Calculated properties

ZrTi4Mn (P-1) | r2SCAN+rVV10 | density of states within about 0.4 eV of the Fermi level 0.875 states/eV per atom
cinnabar (mercury sulfide) (P3221), +2.25% shear strain between [0001] and [1-100] | DFT (LDA) | lowest optical phonon at the zone centre (negative if imaginary) 31.18 cm⁻¹
Ti2AlN (P63/mmc), +3.38% shear strain between [0001] and [11-20] | DFT-r2SCAN | mean distance to the nearest neighbour 2.239 Å | shortest distance from N to its first shell of neighbours 2.059 Å | longest distance from N to its first shell of neighbours 2.094 Å
CuGaSeTe (I212121), +0.8% biaxial strain in the (100) plane | DFT-r2SCAN | longest distance from Ga to its first shell of neighbours 2.618 Å | strain normal to the (100) plane -0.894 %
Li2In (Cmcm) | DFT-PBEsol | phonon-limited resistivity at 300 K 15 μΩ cm
AgZnCl3 (Cmc21) | HSE06+D3(BJ) | energy of formation -1.0 eV/atom
La4O (Pm-3m) | DFT-HSE06 (remark: without LO-TO splitting) | top optical phonon 241 cm-1
NaAgF2 (P21/m), +1% uniaxial strain along [100] | DFT (LDA) | volume 12 Å³/atom
Zn4N2BrI (R-3m) | PET-MAD-S 1.6 (machine-learned potential) | shear modulus (Hill average) 24.31 GPa | Young's modulus (Hill average) 67.22 GPa | elastic constant C11 185.4 GPa | elastic constant C12 92.99 GPa | elastic constant C13 45.49 GPa | elastic constant C33 142.4 GPa
tetragonal YNbO4 (I41/a) | DFT-PBEsol | energy of formation -3.2 eV/atom
Mg4Mn4Si3Ge (I4mm) | DFT-PBEsol (remark: not the ground state) | bulk modulus 99 GPa
Ti4PAsBi2 (P2/m) | rev-vdW-DF2 | calculated band gap 0.0 eV
calcium peroxide (Cmcm) | PET-OMat-S (machine-learned potential) | volume 15 Å³/atom
YZrZn2 (Fm-3m) | rev-vdW-DF2 | energy of formation -0.3 eV/atom
BaMgAg (P4/nmm) | DFT (LDA) (remark: doubtful: it includes the strain energy of another functional's geometry) | energy of formation -0.2 eV/atom
NaHTe (P21/m) | DFT-r2SCAN | energy of formation -0.5 eV/atom
HfSc3Pd2Au6 (I4mm) | DFT-PBEsol | volume 17 Å³/atom
BaSrCuAs2 (Cmc21) | DFT-PBEsol | elastic Debye temperature 224.6 K
ScGeSbTe4 (R3m), +1.5% biaxial strain in the (0001) plane | r2SCAN+rVV10 (remark: doubtful: the gap is so narrow that the bands may be crossed or inverted) | calculated band gap 0.1 eV
ZnPbP2 (I-42d) | DFT-r2SCAN | volume 24 Å³/atom
CsLi2N (P1) | DFT (LDA) | mean electron mass 0.22 m_e
palladium monosilicide (P213) | PET-OMAD-S (machine-learned potential) | bulk modulus 170 GPa
NbMoCN (R3m), at 10 GPa | DFT-HSE06 | lowest optical phonon at the zone centre (negative if imaginary) 180.6 cm⁻¹
Y6AlGaSe4 (C2/m), +1% biaxial strain in the (001) plane | DFT-r2SCAN | volume 25 Å³/atom
Co3Si (P63/mmc) | DFT-r2SCAN | volume 10 Å³/atom
MgAs2 (I4122) | DFT-PBEsol | elastic constant C33 85.31 GPa | elastic constant C44 22.47 GPa | Poisson's ratio (Hill average) 0.324
NiAl3 (C2/m) | DFT-PBEsol | lowest optical phonon at the zone centre (negative if imaginary) 97.47 cm⁻¹
Cs2AuI (R-3m) | vdW-DF2 | shear modulus (Hill average) 4.53 GPa | Young's modulus (Hill average) 11.77 GPa | elastic constant C11 15.71 GPa | elastic constant C12 5.22 GPa | elastic constant C13 8.42 GPa
KCuH2 (C2/m) | DFT-PBEsol | calculated smallest direct gap 1.440 eV
Ti2WAl3 (P-3m1) | DFT-PBEsol | phonon-limited resistivity at 300 K 27 μΩ cm
TaRh (P4/mmm) | DFT-PBEsol | energy of formation -0.5 eV/atom
Sc2GeTe (P63/mmc) | DFT-HSE06 | calculated band gap 0.0 eV